DFT results

compound  case  theory  remark  mean initial-state Mo 3d BE shift vs. the mean BE inside the electrode [eV]  minimum initial-state contribution to the Mo 3d binding-energy shift, measured from the mean line inside the electrode [eV]  maximum initial-state ΔE$_{B}$(Mo 3d) relative to the mean E$_{B}$ inside the electrode [eV]
metal-insulator-metal structure with Mo(110) electrodes and an amorphous Al$_{2}$O$_{3}$ dielectric  model's 3 Mo atoms bonded to seven Mo and two O in the electrode in a stack  PBEsol on r²SCAN geometries  atoms' shifts narrowly missed their lab check; one small model of the interface; the stack has a lower, rebuilt form  0.28  0.22  0.32